Calculated properties

With rev-vdW-DF2, we obtain for ordered Hf₀.₇₅Ti₀.₂₅Se₂ [R3̄m] (at the lattice parameters of Hf₃ZrSe₈) a strong optical absorption onset E_onset at 10 μm⁻¹ of 1.188 eV, a R at 589 nm of 37.24 %, a refractive index n (λ = 589 nm) of 2.655, an imaginary refractive index (589 nm) of 1.887, a refractive index n (λ = 193 nm) of 1.823 and an imaginary refractive index (193 nm) of 1.780.

Calculations on KWOsO6 [P312] with TM yield a strong optical absorption onset E_onset at 10 μm⁻¹ of 2.279 eV, a R at 589 nm of 24.86 %, a refractive index n (λ = 589 nm) of 2.985, an imaginary refractive index (589 nm) of 0.097, a refractive index n (λ = 193 nm) of 2.219 and an imaginary refractive index (193 nm) of 0.904.

With HSE, we obtain for BaCu2GeS4 [I-42m] a strong optical absorption onset E_onset at 10 μm⁻¹ of 3.350 eV, a R at 589 nm of 18.85 %, a refractive index n (λ = 589 nm) of 2.534 and an imaginary refractive index (193 nm) of 1.191.

With DD-PBE0, we obtain for GaBr₂ (gallium dibromide) [C2/m] a strong optical absorption onset E_onset at 10 μm⁻¹ of 4.442 eV, a R at 589 nm of 11.04 %, a refractive index n (λ = 589 nm) of 1.995, an imaginary refractive index (589 nm) of 0.000, a refractive index n (λ = 193 nm) of 2.405 and an imaginary refractive index (193 nm) of 0.660.

Calculations on TlRbK2Cl4 [P2/m] with r²SCAN yield a strong optical absorption onset E_onset at 10 μm⁻¹ of 4.950 eV, a R at 589 nm of 7.156 %, a refractive index n (λ = 589 nm) of 1.730, an imaginary refractive index (589 nm) of 0.000, a refractive index n (λ = 193 nm) of 1.874 and an imaginary refractive index (193 nm) of 0.924.

With SCAN0, we obtain for high-temperature barium metasilicate (ε_biax = +2.4% in the (001) plane, all other strains zero) a strong optical absorption onset E_onset at 10 μm⁻¹ of 8.255 eV, a R at 589 nm of 5.503 %, a refractive index n (λ = 589 nm) of 1.613, an imaginary refractive index (589 nm) of 0.000, a refractive index n (λ = 193 nm) of 1.767 and an imaginary refractive index (193 nm) of 0.000. Experiment gives unstrained BaSiO3 (P212121) a refractive index of 1.67.

Calculations on ordered RbTe₀.₇₅Se₀.₂₅ [Pm] with TASK yield a strong optical absorption onset E_onset at 10 μm⁻¹ of 2.332 eV, a R at 589 nm of 17.48 %, a refractive index n (λ = 589 nm) of 2.437, an imaginary refractive index (589 nm) of 0.014, a refractive index n (λ = 193 nm) of 2.044 and an imaginary refractive index (193 nm) of 0.707.

Calculations on α-PbO2-type tin dioxide [Pbcn] (ε_biax = -4.5% in the (100) plane, all other strains zero) with SOGGA yield a strong optical absorption onset E_onset at 10 μm⁻¹ of 4.045 eV, a R at 589 nm of 14.06 %, a refractive index n (λ = 589 nm) of 2.200, an imaginary refractive index (589 nm) of 0.006, a refractive index n (λ = 193 nm) of 2.401 and an imaginary refractive index (193 nm) of 0.622. In the lab, unstrained SnO2 (P42/mnm) shows a refractive index of 2 (at 589 nm).

With GGA-PBEsol, we obtain for MgSnF₆ (magnesium hexafluorostannate) [P3̄1c] a strong optical absorption onset E_onset at 10 μm⁻¹ of 6.013 eV, a R at 589 nm of 3.804 %, a refractive index n (λ = 589 nm) of 1.485, an imaginary refractive index (589 nm) of 0.000, a refractive index n (λ = 193 nm) of 1.701 and an imaginary refractive index (193 nm) of 0.237.

With r²SCAN, we obtain for Ba₂OTe [P4/nmm] ((001) plane strained biaxially by -1%) a strong optical absorption onset E_onset at 10 μm⁻¹ of 3.251 eV, a R at 589 nm of 17.72 %, a refractive index n (λ = 589 nm) of 2.454, an imaginary refractive index (589 nm) of 0.001, a refractive index n (λ = 193 nm) of 1.961 and an imaginary refractive index (193 nm) of 1.624.

With HSE, we obtain for Bi₂SeO₆ [Cmce] (at the lattice parameters of Bi₂TeO₆) (remark: doubtful: the result may have an error that comes from the set-up or the analysis) a strong optical absorption onset E_onset at 10 μm⁻¹ of 2.697 eV.

Calculations on CdHgGe2P3As [P1] with r²SCAN yield a strong optical absorption onset E_onset at 10 μm⁻¹ of 1.691 eV, a R at 589 nm of 43.16 %, a refractive index n (λ = 589 nm) of 4.225, an imaginary refractive index (589 nm) of 1.560, a refractive index n (λ = 193 nm) of 1.454 and an imaginary refractive index (193 nm) of 2.342.

Calculations on GdGaO₃ (gadolinium orthogallate) [Pm3̄m] with HSE (remark: doubtful: the result may have an error that comes from the set-up or the analysis) yield a strong optical absorption onset E_onset at 10 μm⁻¹ of 6.067 eV, a R at 589 nm of 11.35 %, a refractive index n (λ = 589 nm) of 2.016, a refractive index n (λ = 193 nm) of 2.323 and an imaginary refractive index (193 nm) of 0.442.

With M05, we obtain for ScGaN2 [P-3m1] (on the lattice of InGaN2) a strong optical absorption onset E_onset at 10 μm⁻¹ of 3.528 eV, a R at 589 nm of 22.97 %, a refractive index n (λ = 589 nm) of 2.841, an imaginary refractive index (589 nm) of 0.000, a refractive index n (λ = 193 nm) of 2.973 and an imaginary refractive index (193 nm) of 1.559.

With HSE, we obtain for chalcopyrite magnesium silicon arsenide [I4̄2d] (shear strain of +1.5% between the [100] and [001] directions) a strong optical absorption onset E_onset at 10 μm⁻¹ of 3.008 eV, a R at 589 nm of 27.16 %, a refractive index n (λ = 589 nm) of 3.177, an imaginary refractive index (589 nm) of 0.001, a refractive index n (λ = 193 nm) of 1.843 and an imaginary refractive index (193 nm) of 2.542.

With HSE, we obtain for Rb₂InBiBr₆ [Fm3̄m] (at the lattice parameters of Rb₂InBiI₆) a strong optical absorption onset E_onset at 10 μm⁻¹ of 3.094 eV, a R at 589 nm of 11.92 %, a refractive index n (λ = 589 nm) of 2.055, an imaginary refractive index (589 nm) of 0.000, a refractive index n (λ = 193 nm) of 1.071 and an imaginary refractive index (193 nm) of 0.652.

Calculations on ZrSe3 [P21/m] (+3% biaxial strain in the (001) plane, other dimensions held) with rev-vdW-DF2 yield a strong optical absorption onset E_onset at 10 μm⁻¹ of 1.474 eV, a R at 589 nm of 35.26 %, a refractive index n (λ = 589 nm) of 3.734, an imaginary refractive index (589 nm) of 0.813, a refractive index n (λ = 193 nm) of 1.066 and an imaginary refractive index (193 nm) of 1.817.

Calculations on scheelite lithium lutetium fluoride with HSE yield a strong optical absorption onset E_onset at 10 μm⁻¹ of 10.87 eV, a R at 589 nm of 3.569 %, a refractive index n (λ = 589 nm) of 1.466, an imaginary refractive index (589 nm) of 0.000, a refractive index n (λ = 193 nm) of 1.534 and an imaginary refractive index (193 nm) of 0.000. In the lab, it shows a refractive index of 1.49 (single crystal, at 1000 nm, along c).

With r²SCAN, we obtain for ordered CaCuP₀.₅As₀.₅ [P6̄m2] a strong optical absorption onset E_onset at 10 μm⁻¹ of 1.882 eV, a R at 589 nm of 48.33 %, a refractive index n (λ = 589 nm) of 5.054, an imaginary refractive index (589 nm) of 1.574, a refractive index n (λ = 193 nm) of 2.004 and an imaginary refractive index (193 nm) of 1.640.

Calculations on CuAlSe₂ (copper aluminum diselenide) [P6₃/mmc] with MN15-L yield a strong optical absorption onset E_onset at 10 μm⁻¹ of 2.743 eV, a R at 589 nm of 24.57 %, a refractive index n (λ = 589 nm) of 2.965, an imaginary refractive index (589 nm) of 0.037, a refractive index n (λ = 193 nm) of 2.738 and an imaginary refractive index (193 nm) of 1.829. Measurements on CuAlSe2 (chalcopyrite, I-42d) find a refractive index of 2.6.

Calculations on InB₂NAsP [Pm] with r²SCAN yield a strong optical absorption onset E_onset at 10 μm⁻¹ of 2.624 eV, a R at 589 nm of 29.64 %, a refractive index n (λ = 589 nm) of 3.372, an imaginary refractive index (589 nm) of 0.237, a refractive index n (λ = 193 nm) of 2.457 and an imaginary refractive index (193 nm) of 2.485.

With M06-SX, we obtain for Al6NP4As [P3m1] (at 4 GPa) a strong optical absorption onset E_onset at 10 μm⁻¹ of 4.221 eV, a R at 589 nm of 23.03 %, a refractive index n (λ = 589 nm) of 2.845, an imaginary refractive index (589 nm) of 0.030, a refractive index n (λ = 193 nm) of 2.338 and an imaginary refractive index (193 nm) of 3.165.

Calculations on CuNbO₃ [R3̄] with EV93 yield a strong optical absorption onset E_onset at 10 μm⁻¹ of 1.337 eV, a R at 589 nm of 44.92 %, a refractive index n (λ = 589 nm) of 3.039, an imaginary refractive index (589 nm) of 2.399, a refractive index n (λ = 193 nm) of 1.895 and an imaginary refractive index (193 nm) of 1.094.

Calculations on RuO4 [C2/c] (-1.5% uniaxial strain along [100]) with r2SCAN+D3(BJ) yield a strong optical absorption onset E_onset at 10 μm⁻¹ of 2.788 eV, a R at 589 nm of 23.46 %, a refractive index n (λ = 589 nm) of 2.878, an imaginary refractive index (589 nm) of 0.000, a refractive index n (λ = 193 nm) of 1.754 and an imaginary refractive index (193 nm) of 1.487.

Calculations on Al₂SeSCl₂ [Pm] with TASK yield a strong optical absorption onset E_onset at 10 μm⁻¹ of 6.240 eV, a R at 589 nm of 8.929 %, a refractive index n (λ = 589 nm) of 1.852, an imaginary refractive index (589 nm) of 0.000, a refractive index n (λ = 193 nm) of 2.545 and an imaginary refractive index (193 nm) of 0.181.

Calculations on N (nitrogen) [C222₁] (P = 0.5 GPa) with MS1 yield a strong optical absorption onset E_onset at 10 μm⁻¹ of 8.767 eV, a R at 589 nm of 2.893 %, a refractive index n (λ = 589 nm) of 1.410, an imaginary refractive index (589 nm) of 0.000, a refractive index n (λ = 193 nm) of 1.545 and an imaginary refractive index (193 nm) of 0.000. In the lab, N2 (solid) at ambient pressure shows a refractive index of 1.22 (at 488 nm, 60 K).

With GGA-PBEsol, we obtain for K₂SI₃Br₃ [Fmm2] a strong optical absorption onset E_onset at 10 μm⁻¹ of 1.373 eV, a R at 589 nm of 36.96 %, a refractive index n (λ = 589 nm) of 3.322, an imaginary refractive index (589 nm) of 1.549, a refractive index n (λ = 193 nm) of 2.575 and an imaginary refractive index (193 nm) of 0.823.

With HSE, we obtain for BeCd₂Te₃ [Cmc2₁] a strong optical absorption onset E_onset at 10 μm⁻¹ of 3.216 eV, a R at 589 nm of 24.00 %, a refractive index n (λ = 589 nm) of 2.920, an imaginary refractive index (589 nm) of 0.001, a refractive index n (λ = 193 nm) of 1.774 and an imaginary refractive index (193 nm) of 2.464.

Calculations on defect chalcopyrite manganese gallium selenide with r²SCAN yield a strong optical absorption onset E_onset at 10 μm⁻¹ of 2.890 eV, a R at 589 nm of 24.16 %, a refractive index n (λ = 589 nm) of 2.931, an imaginary refractive index (589 nm) of 0.071, a refractive index n (λ = 193 nm) of 2.139 and an imaginary refractive index (193 nm) of 1.851.

With HSE12, we obtain for InSnO₃ [P3̄1m] (ε_biax = -2.4% in the (0001) plane, all other strains zero) a strong optical absorption onset E_onset at 10 μm⁻¹ of 4.328 eV, a R at 589 nm of 10.07 %, a refractive index n (λ = 589 nm) of 1.930, an imaginary refractive index (589 nm) of 0.000, a refractive index n (λ = 193 nm) of 2.163 and an imaginary refractive index (193 nm) of 0.851.

Calculations on NaCoRhF6 [P312] (on the lattice of AgCoRhF6) with r²SCAN yield a strong optical absorption onset E_onset at 10 μm⁻¹ of 5.725 eV, a R at 589 nm of 5.433 %, a refractive index n (λ = 589 nm) of 1.593, an imaginary refractive index (589 nm) of 0.118, a refractive index n (λ = 193 nm) of 2.083 and an imaginary refractive index (193 nm) of 1.107.

Calculations on LaLu₂TaO₇ [Cmcm] ((001) plane strained biaxially by +1.5%) with r²SCAN yield a strong optical absorption onset E_onset at 10 μm⁻¹ of 4.707 eV, a R at 589 nm of 13.51 %, a refractive index n (λ = 589 nm) of 2.162, an imaginary refractive index (589 nm) of 0.000, a refractive index n (λ = 193 nm) of 2.370 and an imaginary refractive index (193 nm) of 0.930.